First-principles data

| formula | case | method | indium-115 quadrupole coupling constant eQV_zz/h [MHz] | N↑ − N↓ in the atom's Voronoi cell [electrons] |
|---|---|---|---|---|
| c-In2O3 | iridium-for-indium substitution, charge +3, spin 3/2, on the In site with 6 O at a mean 2.18 Å, about S6 symmetry, nucleus: In with 6 O at 2.11 to 2.27 Å, 3.88 Å from the atom with the most spin, mean of 6 alike | DD-PBE0 on HSE06 geometries | -148 | 0.000 |